trigonal ordered In$_{0.75}$Al$_{0.25}$N [No. 156], same cell size and shape as Ga$_{3}$AlN$_{4}$ by PBEsol => mean nearest-neighbor separation 1.899 angstrom, mean distance d$_{avg}$ of the 4 nearest atoms from the In site 1.973 angstrom
MoReS4, sheet, on the lattice of MoReSe4 by PBE => mean nearest-neighbor separation 2.401 angstrom, thickness d from the bottommost to the topmost atom 3.071 angstrom, mean distance d$_{avg}$ of the 3 nearest atoms from the S site 2.420 angstrom
Cs2Ba2Cl3Br3 [P-4m2], on the lattice of Cs2Pb2Cl3Br3 by PBE => mean nearest-neighbor separation 3.104 angstrom, mean distance d$_{avg}$ of the 6 nearest atoms from the Ba site 2.987 angstrom
trigonal Al$_{8}$Te$_{3}$Se$_{3}$S$_{2}$ [No. 156], same cell size and shape as Ga$_{8}$Te$_{3}$Se$_{3}$S$_{2}$ by PBE+D3(BJ) => mean nearest-neighbor separation 2.499 angstrom, mean distance d$_{avg}$ of the 4 nearest atoms from the Al site 2.522 angstrom